Simulation summary

Task: estimate the RPBE on r2SCAN geometries result for tungsten diffusing by the vacancy mechanism in tetragonal dimolybdenum nitride (space group I4_1/amd, tetragonal) (on the Mo sublattice, in a pair with one Mo vacancy) (remark: the same calculation in r2SCAN missed its lab check; the host's order may not be its lowest; the perfect host can distort, which makes this less sure; the ideal crystal is unstable in this method; may not be converged with the cell's size; a lower path may be missing).
Answer: diffusion activation energy at constant vacancy concentration 2.74 eV

Task: estimate the r2SCAN result for zinc diffusing by the vacancy mechanism in cubic tantalum carbide (space group Fm-3m, cubic) (on the C sublattice, in a pair with one C vacancy) (remark: this method missed its lab check).
Answer: diffusion activation energy at constant vacancy concentration 2.96 eV

Task: estimate the PBEsol on r2SCAN geometries result for tin diffusing by the vacancy mechanism in cubic nickel monoaluminide (space group Pm-3m, cubic) (on the Al sublattice, in a pair with one Al vacancy) (remark: the same calculation in r2SCAN missed its lab check; an upper bound).
Answer: diffusion activation energy at constant vacancy concentration 1.71 eV

Q: What does optB86b-vdW on r2SCAN geometries give for cobalt diffusing by the vacancy mechanism in hexagonal molybdenum phosphide (space group P-6m2, hexagonal) (on the P sublattice, in a pair with one P vacancy) (remark: the same calculation in r2SCAN missed its lab check; an upper bound)?
A: The diffusion activation energy at constant vacancy concentration is 1.82 eV.